DFT results

crystal & system & functional & remark & lattice parameter a [Å] & b lattice parameter [Å] & cell parameter c [Å] \\
\hline
polar orthorhombic (Pca21) HfO2 with Y on 6.25% of the cation sites and Nb on 6.25% of the cation sites & (001) film at +2% biaxial strain, one quasi-random Hf28Y2Nb2O64 cell & DFT-LDA & not checked against measurements & 5.293 & 5.089 & 4.945 \\